r2SCAN predicts that CaHgB4O8 in P-1 has a V/N of 11.6 Å3/atom.
r2SCAN gives the Sc-Co-Al compound ScCoAl5 in P4/mmm a V/N of 15.9 Å3/atom.